Calculated properties

Within mBEEF, In substituting for Ge in Y2GeMoO8 [I-4] (1 in 4) (remark: doubtful: it includes the strain energy of another functional's geometry) is found to have a substitution energy of 3.37 eV.

Li substituting for Ag in La5Ag2Sb [I4/mcm] (1 in 8) was studied in r²SCAN, where its substitution energy equals 0.80 eV.

A B-for-Ge substitution in SrCu2GeSe4 [Ama2] (substitution level 1/4) was studied in r²SCAN, where its substitution energy equals 0.88 eV.

Within BEEF-vdW, a P-for-Se substitution in Sc5Se4 [I4/m] (substitution level 1/12) (remark: doubtful: it includes the strain energy of another functional's geometry) is found to have a substitution energy of 0.11 eV.

Within optB88-vdW, a Te-for-Se substitution in ordered CdS0.5Se0.5 [P-4m2] (substitution level 1/8) (remark: doubtful: it includes the strain energy of another functional's geometry) is found to have a substitution energy of 0.50 eV.

Within GGA-PBEsol, an In-for-Sn substitution in LaIrSn [P31m] (substitution level 1/9) is found to have a substitution energy of 0.54 eV.

A Sn-for-vanadium substitution in trirutile Ta2VO6 (substitution level 1/4) was studied in GGA-PBEsol (remark: not the ground state), where its substitution energy equals 2.83 eV.

Within r²SCAN+D3(BJ)-ATM+SOC, a Zr-for-Ti substitution in Ti2MoSb [P4/mmm] (substitution level 1/16) is found to have a substitution energy of 0.22 eV.

A Mo-for-Nb substitution in Ba2LaNbO6 [R-3] (substitution level 1/4) was studied in r²SCAN, where its substitution energy equals 3.33 eV.

A Fe-for-Mo substitution in MoCu2Al6 [P-3m1] (substitution level 1/4) was studied in GGA-PBEsol, where its substitution energy equals -0.68 eV.

A substitutional Be atom in Ru (substitution level 1/36) was studied in GGA-PBEsol, where its substitution energy equals 0.60 eV.

Within HSE, a Sc-for-Sr substitution in orthorhombic SrCuO2 (substitution level 1/8) (remark: doubtful: it relaxed to a cell whose proportions differ from the given one's by over 8%) is found to have a substitution energy of -1.46 eV.

Na substituting for Cr in TiCr2 [Fd-3m] (1 in 16) was studied in GGA-PBEsol, where its substitution energy equals 5.44 eV.

A Cr-for-Ti substitution in cubic Laves phase TiCo2 (substitution level 1/8) was studied in DFT-LDA (remark: doubtful: it includes the strain energy of another functional's geometry), where its substitution energy equals 3.08 eV.

An Au-for-Pd substitution in YPdGe2 [C2/m] (substitution level 1/8) was studied in MACE-MPA-0 (machine-learned potential), where its substitution energy equals 0.88 eV.

Within SevenNet-0 (machine-learned potential), a Hf-for-Zr substitution (site 1 of 2) in Zr3NbC4 [Cmmm] (substitution level 1/12) is found to have a substitution energy of -0.24 eV.

An I-for-Se substitution in Cd4SSe2Te [I-42m] (substitution level 1/8) was studied in rMS-RPBEl (remark: doubtful: it includes the strain energy of another functional's geometry), where its substitution energy equals 1.14 eV.

A Pt-for-Ag substitution in La6AgGa [C2/m] (substitution level 1/4) was studied in r²SCAN, where its substitution energy equals -1.63 eV.

Within AM05, La substituting for Ba in BaSi2 [P4332] (1 in 8) (remark: doubtful: it includes the strain energy of another functional's geometry) is found to have a substitution energy of 0.17 eV.

A S-for-Te substitution (next to 4 Cd) in ordered Cd0.6Hg0.4Te [Cm] (substitution level 1/15) was studied in GGA-PBEsol, where its substitution energy equals -0.33 eV.

Within r²SCAN+D3(BJ)-ATM, a Sn-for-Sc substitution in wolframite-type ScTaO4 (substitution level 1/4) is found to have a substitution energy of 7.02 eV.

Within r²SCAN, S substituting for O (site 3 of 3) in Ta2O5 [Cmmm] (1 in 30) is found to have a substitution energy of 4.11 eV.

Within HSE, an O-for-N substitution (site 1 of 5) in Ga3Al3N5P [Cm] (substitution level 1/15) (remark: doubtful: it includes the strain energy of another functional's geometry) is found to have a substitution energy of -0.59 eV.

Within r²SCAN+SOC, an Al-for-Mg substitution (12-fold site) in Mg6ZnIn2 [P-62m] (substitution level 1/18) (remark: doubtful: it includes the strain energy of another functional's geometry) is found to have a substitution energy of 0.25 eV.

Within HSE, a Si-for-Ga substitution in AuZn4Ga [P4/mmm] (substitution level 1/4) (remark: doubtful) is found to have a substitution energy of 0.74 eV.

Within HSE, an Ir-for-Ta substitution in theta-TaN [P-6m2] (substitution level 1/18) is found to have a substitution energy of 5.01 eV.

A Zr-for-Hf substitution in HfPtSi [Pnma] (substitution level 1/8) was studied in r²SCAN+D3(BJ)+SOC (remark: doubtful: it includes the strain energy of another functional's geometry), where its substitution energy equals -0.24 eV.

Within GGA-PBEsol, a K-for-Ca substitution (site 1 of 3) in Ca5P8 [C2/m] (substitution level 1/10) is found to have a substitution energy of 2.76 eV.

A Sn-for-Ga substitution in chalcopyrite AgGaSe2 [I-42d] (substitution level 1/8) was studied in r²SCAN+rVV10 (remark: doubtful: it includes the strain energy of another functional's geometry), where its substitution energy equals 1.56 eV.

An As-for-Bi substitution (next to 2 S and 4 Te) in Bi2Sb4STe8 [P1] (substitution level 1/4) was studied in DFT-LDA (remark: doubtful: it includes the strain energy of another functional's geometry), where its substitution energy equals 0.76 eV.

An Ag-for-vanadium substitution in CV2 [P-3m1] (substitution level 1/18) was studied in r²SCAN+SOC (remark: doubtful: it includes the strain energy of another functional's geometry), where its substitution energy equals 3.68 eV.

An Al-for-Hg substitution (next to 2 Se and 2 Te) in MgHg3Se2Te2 [Pmm2] (substitution level 1/12) was studied in r²SCAN+D4+SOC (remark: doubtful: it includes the strain energy of another functional's geometry), where its substitution energy equals -0.55 eV.